Relaxed structures from a DFT study of Ir on Mo's site at the ⟨100⟩ edge dislocation in Mo (Im-3m)

They can include metastable forms and reference structures, such as a clean host or a free molecule. Learned potentials proposed many of the starting structures, and made any amorphous part.

The defect in the dipole's cell (IrMo587), relaxed in PBEsol with the first 382 atoms held:
588
Lattice="33.1361 0 0 0.0801 30.9729 2.2131 0 0 8.8525" pbc="T T T"
Mo 2.434 0.115 2.214
Mo 15.677 0.063 2.215
Mo 5.752 0.269 2.214
Mo 12.323 0.321 2.215
Mo 9.05 0.395 2.215
Mo 23.997 1.814 2.214
Mo 20.755 1.873 2.214
Mo 27.247 1.895 2.215
Mo 30.522 2.029 2.214
Mo 17.471 2.063 2.214
Mo 0.67 2.172 2.214
Mo 3.99 2.324 2.214
Mo 14.122 2.3 2.215
Mo 7.349 2.524 2.214
Mo 10.694 2.629 2.215
Mo 22.416 4.029 2.215
Mo 25.617 4.036 2.215
Mo 19.206 4.133 2.215
Mo 28.83 4.128 2.214
Mo 15.973 4.303 2.215
Mo 32.056 4.253 2.214
Mo 2.166 4.386 2.214
Mo 5.458 4.538 2.214
Mo 12.685 4.525 2.216
Mo 8.857 4.796 2.215
Mo 24.039 6.228 2.215
Mo 20.884 6.273 2.215
Mo 27.196 6.273 2.215
Mo 17.724 6.394 2.215
Mo 30.359 6.372 2.214
Mo 0.39 6.494 2.215
Mo 3.573 6.622 2.215
Mo 11.289 6.626 2.218
Mo 14.548 6.554 2.215
Mo 6.757 6.777 2.215
Mo 19.416 8.543 2.215
Mo 22.511 8.459 2.215
Mo 25.614 8.457 2.215
Mo 28.721 8.528 2.214
Mo 31.82 8.642 2.214
Mo 16.344 8.687 2.215
Mo 1.76 8.773 2.214
Mo 13.34 8.846 2.216
Mo 4.787 8.926 2.214
Mo 7.712 9.121 2.216
Mo 10.466 9.086 2.216
Mo 21.018 10.728 2.215
Mo 24.078 10.677 2.214
Mo 27.144 10.715 2.214
Mo 30.202 10.817 2.214
Mo 17.98 10.856 2.215
Mo 0.104 10.951 2.214
Mo 14.979 11.032 2.215
Mo 3.113 11.105 2.214
Mo 12.019 11.245 2.215
Mo 6.087 11.284 2.215
Mo 9.059 11.44 2.216
Mo 31.664 13.139 2.214
Mo 16.539 13.212 2.215
Mo 1.531 13.295 2.214
Mo 13.554 13.409 2.215
Mo 4.524 13.46 2.214
Mo 7.526 13.598 2.215
Mo 10.556 13.59 2.215
Mo 33.128 15.487 2.214
Mo 2.993 15.645 2.214
Mo 15.066 15.583 2.214
Mo 6.005 15.781 2.215
Mo 9.036 15.83 2.215
Mo 12.066 15.757 2.214
Mo 1.456 17.835 2.215
Mo 13.58 17.935 2.214
Mo 4.477 17.969 2.215
Mo 10.555 18.044 2.214
Mo 7.514 18.054 2.215
Mo 2.918 20.157 2.215
Mo 12.102 20.246 2.214
Mo 5.977 20.26 2.215
Mo 9.043 20.297 2.214
Mo 4.4 22.446 2.214
Mo 7.506 22.517 2.214
Mo 10.61 22.515 2.213
Mo 2.761 24.602 2.214
Mo 5.925 24.702 2.214
Mo 9.081 24.747 2.214
Mo 12.236 24.702 2.214
Mo 1.064 26.721 2.214
Mo 4.29 26.847 2.214
Mo 13.915 26.841 2.214
Mo 7.504 26.938 2.214
Mo 10.705 26.945 2.214
Mo 32.45 28.802 2.214
Mo 2.599 28.945 2.214
Mo 15.65 28.911 2.214
Mo 5.874 29.08 2.214
Mo 12.366 29.101 2.214
Mo 9.124 29.161 2.214
Mo 17.444 30.911 2.214
Mo 30.687 30.859 2.214
Mo 0.778 0.038 4.427
Mo 4.091 0.192 4.427
Mo 13.983 0.196 4.428
Mo 7.407 0.346 4.428
Mo 10.68 0.395 4.428
Mo 22.375 1.824 4.427
Mo 25.617 1.842 4.427
Mo 19.115 1.961 4.427
Mo 28.881 1.958 4.428
Mo 32.161 2.1 4.427
Mo 2.322 2.247 4.427
Mo 15.801 2.174 4.428
Mo 5.661 2.414 4.427
Mo 12.339 2.514 4.428
Mo 9 2.595 4.428
Mo 24.013 4.018 4.428
Mo 20.811 4.069 4.428
Mo 27.222 4.077 4.428
Mo 17.583 4.215 4.428
Mo 30.44 4.188 4.428
Mo 0.538 4.319 4.428
Mo 14.342 4.405 4.428
Mo 3.791 4.456 4.427
Mo 7.144 4.661 4.428
Mo 10.455 4.899 4.429
Mo 22.459 6.238 4.428
Mo 25.615 6.241 4.428
Mo 19.301 6.326 4.428
Mo 28.774 6.317 4.427
Mo 31.938 6.432 4.428
Mo 16.128 6.475 4.428
Mo 1.97 6.557 4.427
Mo 12.932 6.615 4.43
Mo 5.148 6.69 4.428
Mo 8.415 6.878 4.427
Mo 24.06 8.447 4.428
Mo 20.96 8.493 4.428
Mo 27.167 8.486 4.428
Mo 17.872 8.609 4.428
Mo 30.271 8.582 4.427
Mo 0.225 8.705 4.427
Mo 3.281 8.844 4.428
Mo 14.824 8.769 4.429
Mo 11.86 8.926 4.429
Mo 6.259 9.002 4.428
Mo 9.098 9.301 4.43
Mo 22.546 10.692 4.428
Mo 25.611 10.685 4.427
Mo 19.496 10.786 4.428
Mo 28.675 10.76 4.427
Mo 16.474 10.94 4.428
Mo 31.725 10.88 4.427
Mo 1.613 11.026 4.427
Mo 13.495 11.123 4.428
Mo 4.602 11.191 4.428
Mo 7.555 11.398 4.428
Mo 10.557 11.389 4.429
Mo 0.031 13.216 4.427
Mo 15.046 13.31 4.428
Mo 3.028 13.378 4.427
Mo 6.022 13.54 4.428
Mo 12.062 13.508 4.428
Mo 9.043 13.622 4.428
Mo 1.492 15.567 4.427
Mo 4.498 15.715 4.428
Mo 13.567 15.676 4.427
Mo 7.518 15.821 4.428
Mo 10.553 15.811 4.428
Mo 2.965 17.906 4.428
Mo 5.994 18.022 4.428
Mo 12.071 18.002 4.427
Mo 9.035 18.062 4.428
Mo 4.446 20.214 4.428
Mo 7.51 20.289 4.427
Mo 10.575 20.283 4.427
Mo 2.85 22.392 4.428
Mo 5.954 22.488 4.427
Mo 9.06 22.527 4.427
Mo 12.161 22.481 4.427
Mo 4.346 24.657 4.427
Mo 7.506 24.734 4.427
Mo 10.661 24.736 4.427
Mo 2.68 26.786 4.427
Mo 5.898 26.898 4.427
Mo 12.31 26.905 4.427
Mo 9.107 26.956 4.427
Mo 0.96 28.874 4.427
Mo 4.24 29.016 4.427
Mo 14.005 29.014 4.428
Mo 7.503 29.132 4.427
Mo 10.745 29.151 4.428
Mo 32.342 30.936 4.427
Mo 2.434 0.115 6.641
Mo 15.677 0.063 6.641
Mo 5.753 0.269 6.64
Mo 12.323 0.321 6.641
Mo 9.05 0.395 6.641
Mo 23.997 1.814 6.641
Mo 20.755 1.873 6.64
Mo 27.247 1.895 6.641
Mo 30.522 2.029 6.641
Mo 17.471 2.063 6.641
Mo 0.67 2.172 6.641
Mo 3.99 2.324 6.64
Mo 14.122 2.3 6.641
Mo 7.349 2.524 6.641
Mo 10.694 2.629 6.641
Mo 22.416 4.029 6.641
Mo 25.617 4.036 6.641
Mo 19.206 4.133 6.641
Mo 28.83 4.128 6.641
Mo 15.973 4.303 6.641
Mo 32.056 4.253 6.641
Mo 2.166 4.386 6.641
Mo 5.458 4.538 6.64
Mo 12.685 4.525 6.642
Mo 8.857 4.797 6.641
Mo 24.039 6.228 6.641
Mo 20.884 6.273 6.641
Mo 27.196 6.273 6.641
Mo 17.724 6.394 6.641
Mo 30.359 6.372 6.64
Mo 0.39 6.494 6.641
Mo 3.573 6.622 6.641
Mo 11.289 6.626 6.643
Mo 14.548 6.554 6.642
Mo 6.757 6.777 6.641
Mo 19.416 8.543 6.641
Mo 22.511 8.459 6.641
Mo 25.614 8.457 6.641
Mo 28.721 8.528 6.641
Mo 31.82 8.642 6.64
Mo 16.344 8.687 6.642
Mo 1.76 8.773 6.64
Mo 13.34 8.846 6.643
Mo 4.787 8.926 6.641
Mo 7.712 9.121 6.642
Mo 10.466 9.086 6.643
Mo 21.018 10.728 6.641
Mo 24.078 10.677 6.641
Mo 27.144 10.715 6.64
Mo 30.202 10.817 6.64
Mo 17.98 10.856 6.641
Mo 0.104 10.951 6.64
Mo 14.979 11.032 6.641
Mo 3.113 11.105 6.64
Mo 12.019 11.245 6.641
Mo 6.087 11.284 6.641
Mo 9.059 11.44 6.642
Mo 31.664 13.139 6.64
Mo 16.539 13.212 6.641
Mo 1.531 13.295 6.64
Mo 13.554 13.409 6.641
Mo 4.524 13.46 6.64
Mo 7.526 13.598 6.641
Mo 10.556 13.59 6.641
Mo 33.128 15.487 6.64
Mo 2.993 15.645 6.641
Mo 15.066 15.583 6.64
Mo 6.005 15.781 6.641
Mo 9.036 15.83 6.641
Mo 12.066 15.757 6.641
Mo 1.456 17.835 6.641
Mo 13.58 17.935 6.64
Mo 4.477 17.969 6.641
Mo 10.555 18.044 6.64
Mo 7.514 18.054 6.641
Mo 2.918 20.157 6.641
Mo 12.102 20.246 6.64
Mo 5.977 20.26 6.641
Mo 9.043 20.297 6.64
Mo 4.4 22.446 6.641
Mo 7.506 22.517 6.64
Mo 10.61 22.515 6.64
Mo 2.761 24.602 6.641
Mo 5.925 24.702 6.64
Mo 9.081 24.747 6.64
Mo 12.236 24.702 6.64
Mo 1.064 26.721 6.64
Mo 4.29 26.847 6.64
Mo 13.915 26.841 6.64
Mo 7.504 26.938 6.64
Mo 10.705 26.945 6.64
Mo 32.45 28.802 6.641
Mo 2.599 28.945 6.64
Mo 15.65 28.911 6.64
Mo 5.874 29.08 6.64
Mo 12.366 29.101 6.641
Mo 9.124 29.161 6.64
Mo 17.444 30.911 6.64
Mo 30.687 30.859 6.641
Mo 0.778 0.038 8.854
Mo 4.091 0.192 8.854
Mo 13.983 0.196 8.854
Mo 7.407 0.346 8.854
Mo 10.68 0.395 8.855
Mo 22.375 1.824 8.854
Mo 25.617 1.842 8.854
Mo 19.115 1.961 8.854
Mo 28.881 1.958 8.855
Mo 32.161 2.1 8.854
Mo 2.322 2.247 8.854
Mo 15.801 2.174 8.855
Mo 5.661 2.414 8.854
Mo 12.339 2.514 8.855
Mo 9 2.595 8.855
Mo 24.013 4.018 8.855
Mo 20.811 4.069 8.854
Mo 27.222 4.077 8.854
Mo 17.583 4.215 8.854
Mo 30.44 4.188 8.854
Mo 0.538 4.319 8.854
Mo 14.341 4.405 8.855
Mo 3.791 4.456 8.854
Mo 7.144 4.661 8.855
Mo 10.456 4.897 8.856
Mo 22.459 6.238 8.855
Mo 25.615 6.241 8.855
Mo 19.301 6.326 8.855
Mo 28.774 6.317 8.854
Mo 31.938 6.432 8.855
Mo 16.128 6.475 8.855
Mo 1.97 6.557 8.854
Mo 12.932 6.615 8.857
Mo 5.148 6.69 8.855
Mo 8.415 6.878 8.854
Mo 24.06 8.447 8.855
Mo 20.96 8.493 8.855
Mo 27.167 8.486 8.854
Mo 17.872 8.609 8.855
Mo 30.271 8.582 8.854
Mo 0.225 8.705 8.854
Mo 3.281 8.844 8.854
Mo 14.824 8.769 8.856
Mo 11.86 8.926 8.856
Mo 6.259 9.002 8.855
Mo 9.098 9.301 8.856
Mo 22.546 10.692 8.854
Mo 25.611 10.685 8.854
Mo 19.496 10.786 8.855
Mo 28.675 10.76 8.854
Mo 16.474 10.94 8.855
Mo 31.725 10.88 8.854
Mo 1.613 11.026 8.854
Mo 13.495 11.123 8.855
Mo 4.602 11.192 8.854
Mo 7.555 11.398 8.854
Mo 10.557 11.389 8.855
Mo 0.031 13.216 8.854
Mo 15.046 13.31 8.855
Mo 3.028 13.378 8.854
Mo 6.022 13.54 8.855
Mo 12.062 13.508 8.855
Mo 9.043 13.622 8.855
Mo 1.492 15.567 8.854
Mo 4.498 15.715 8.855
Mo 13.567 15.676 8.854
Mo 7.518 15.821 8.855
Mo 10.553 15.811 8.854
Mo 2.965 17.906 8.854
Mo 5.994 18.022 8.855
Mo 12.071 18.002 8.854
Mo 9.035 18.062 8.854
Mo 4.446 20.214 8.854
Mo 7.51 20.289 8.854
Mo 10.575 20.283 8.854
Mo 2.85 22.392 8.854
Mo 5.954 22.488 8.854
Mo 9.06 22.527 8.854
Mo 12.161 22.481 8.854
Mo 4.346 24.657 8.854
Mo 7.506 24.734 8.854
Mo 10.661 24.736 8.853
Mo 2.68 26.786 8.854
Mo 5.898 26.898 8.854
Mo 12.31 26.905 8.854
Mo 9.107 26.956 8.854
Mo 0.96 28.874 8.854
Mo 4.24 29.016 8.854
Mo 14.005 29.014 8.854
Mo 7.503 29.132 8.854
Mo 10.745 29.151 8.854
Mo 32.342 30.936 8.854
Mo 22.565 12.931 2.215
Mo 25.606 12.92 2.214
Mo 19.54 13.041 2.215
Mo 28.644 13.005 2.215
Mo 24.083 15.144 2.216
Mo 21.054 15.219 2.216
Mo 27.117 15.187 2.215
Mo 30.129 15.328 2.215
Mo 18.054 15.394 2.215
Mo 22.565 17.388 2.212
Mo 25.593 17.372 2.215
Mo 28.596 17.514 2.215
Mo 19.57 17.575 2.215
Mo 31.589 17.68 2.215
Mo 16.584 17.767 2.214
Mo 24.067 19.547 2.186
Mo 21.119 19.748 2.209
Mo 27.029 19.686 2.21
Mo 18.152 19.949 2.211
Mo 30.003 19.87 2.212
Mo 33.014 20.024 2.215
Mo 15.146 20.12 2.214
Mo 22.688 21.939 2.226
Mo 28.317 22.049 2.213
Mo 19.812 22.131 2.21
Mo 31.353 22.202 2.213
Mo 1.298 22.333 2.213
Mo 16.788 22.288 2.212
Mo 13.709 22.43 2.212
Mo 26.336 24.196 2.209
Mo 21.818 24.346 2.237
Mo 29.537 24.35 2.211
Mo 18.574 24.421 2.211
Mo 32.726 24.479 2.214
Mo 15.398 24.578 2.213
Mo 24.254 26.181 2.217
Mo 27.655 26.433 2.213
Mo 20.424 26.459 2.21
Mo 30.95 26.585 2.213
Mo 17.146 26.67 2.213
Mo 22.425 28.344 2.212
Mo 25.77 28.449 2.213
Mo 29.129 28.648 2.214
Mo 18.995 28.676 2.213
Mo 24.071 30.58 2.214
Mo 20.797 30.655 2.214
Mo 27.368 30.703 2.213
Mo 25.407 21.869 2.255
Mo 24.085 12.911 4.427
Mo 21.049 12.974 4.428
Mo 27.127 12.951 4.427
Mo 18.036 13.12 4.428
Mo 30.156 13.067 4.427
Mo 22.568 15.165 4.427
Mo 25.601 15.152 4.427
Mo 19.554 15.304 4.427
Mo 28.623 15.259 4.427
Mo 31.629 15.408 4.427
Mo 16.561 15.49 4.427
Mo 24.078 17.367 4.427
Mo 27.099 17.431 4.427
Mo 21.062 17.474 4.427
Mo 30.093 17.597 4.428
Mo 18.079 17.67 4.427
Mo 33.089 17.759 4.428
Mo 15.088 17.857 4.427
Mo 22.568 19.592 4.426
Mo 25.567 19.58 4.427
Mo 28.517 19.783 4.427
Mo 19.64 19.865 4.426
Mo 31.506 19.949 4.427
Mo 16.655 20.035 4.427
Mo 1.395 20.094 4.428
Mo 13.628 20.188 4.427
Mo 24.028 21.652 4.426
Mo 26.883 21.971 4.427
Mo 21.262 22.07 4.425
Mo 29.848 22.13 4.427
Mo 18.294 22.208 4.426
Mo 32.896 22.27 4.428
Mo 15.25 22.364 4.427
Mo 24.682 24.1 4.428
Mo 27.967 24.287 4.427
Mo 20.174 24.37 4.425
Mo 31.143 24.417 4.428
Mo 1.18 24.542 4.427
Mo 16.991 24.499 4.427
Mo 13.82 24.647 4.427
Mo 22.662 26.074 4.426
Mo 25.966 26.313 4.427
Mo 29.326 26.517 4.427
Mo 18.774 26.574 4.427
Mo 32.58 26.654 4.427
Mo 15.537 26.759 4.427
Mo 24.119 28.387 4.427
Mo 20.779 28.465 4.426
Mo 27.458 28.558 4.428
Mo 30.796 28.725 4.428
Mo 17.317 28.8 4.427
Mo 22.44 30.58 4.427
Mo 25.714 30.628 4.427
Mo 19.137 30.779 4.427
Mo 29.029 30.781 4.428
Mo 22.565 12.931 6.64
Mo 25.606 12.92 6.64
Mo 19.54 13.041 6.64
Mo 28.644 13.005 6.639
Mo 24.083 15.144 6.638
Mo 21.054 15.219 6.638
Mo 27.117 15.187 6.638
Mo 30.129 15.328 6.64
Mo 18.054 15.394 6.64
Mo 22.565 17.389 6.641
Mo 25.593 17.372 6.639
Mo 28.596 17.514 6.641
Mo 19.57 17.575 6.639
Mo 31.589 17.68 6.641
Mo 16.584 17.767 6.64
Mo 21.119 19.747 6.645
Mo 27.029 19.686 6.643
Mo 18.153 19.948 6.642
Mo 30.004 19.87 6.644
Mo 33.014 20.024 6.641
Mo 15.146 20.119 6.64
Mo 22.687 21.938 6.625
Mo 25.406 21.87 6.598
Mo 28.317 22.049 6.641
Mo 19.811 22.131 6.64
Mo 31.353 22.201 6.642
Mo 1.298 22.333 6.642
Mo 16.788 22.288 6.641
Mo 13.709 22.43 6.642
Mo 26.336 24.196 6.645
Mo 21.817 24.345 6.613
Mo 29.537 24.35 6.643
Mo 18.574 24.421 6.641
Mo 32.726 24.479 6.64
Mo 15.398 24.578 6.64
Mo 24.254 26.181 6.637
Mo 27.655 26.433 6.643
Mo 20.425 26.459 6.642
Mo 30.95 26.585 6.642
Mo 17.146 26.67 6.642
Mo 22.425 28.345 6.642
Mo 25.771 28.449 6.642
Mo 29.129 28.648 6.641
Mo 18.995 28.676 6.641
Mo 24.071 30.58 6.641
Mo 20.797 30.655 6.639
Mo 27.368 30.703 6.642
Mo 24.068 19.547 6.667
Mo 24.085 12.912 8.853
Mo 21.049 12.973 8.854
Mo 27.127 12.95 8.853
Mo 18.036 13.12 8.854
Mo 30.157 13.067 8.853
Mo 25.602 15.15 8.853
Mo 22.566 15.163 8.853
Mo 19.552 15.302 8.854
Mo 28.625 15.255 8.853
Mo 31.629 15.408 8.854
Mo 16.561 15.49 8.854
Mo 24.077 17.339 8.853
Mo 27.111 17.407 8.853
Mo 21.051 17.454 8.853
Mo 30.096 17.595 8.854
Mo 18.076 17.67 8.853
Mo 33.09 17.76 8.854
Mo 15.086 17.858 8.853
Mo 25.585 19.526 8.854
Mo 22.544 19.556 8.853
Mo 28.516 19.785 8.853
Mo 19.637 19.867 8.853
Mo 16.655 20.039 8.853
Mo 31.505 19.952 8.854
Mo 1.395 20.095 8.854
Mo 13.628 20.189 8.853
Ir 24.085 21.607 8.852
Mo 26.799 21.963 8.853
Mo 21.362 22.059 8.852
Mo 29.812 22.129 8.854
Mo 18.335 22.21 8.852
Mo 32.888 22.269 8.854
Mo 15.26 22.364 8.853
Mo 24.58 24.11 8.854
Mo 27.95 24.275 8.853
Mo 20.195 24.35 8.851
Mo 31.141 24.413 8.854
Mo 1.179 24.542 8.853
Mo 16.995 24.496 8.853
Mo 13.821 24.647 8.853
Mo 22.67 26.053 8.853
Mo 25.958 26.3 8.854
Mo 29.318 26.512 8.854
Mo 18.78 26.566 8.853
Mo 32.579 26.653 8.853
Mo 15.538 26.758 8.853
Mo 24.115 28.382 8.853
Mo 20.777 28.467 8.853
Mo 27.451 28.55 8.854
Mo 30.796 28.725 8.854
Mo 17.32 28.799 8.853
Mo 22.441 30.58 8.853
Mo 25.716 30.628 8.854
Mo 19.138 30.779 8.853
Mo 29.029 30.78 8.854
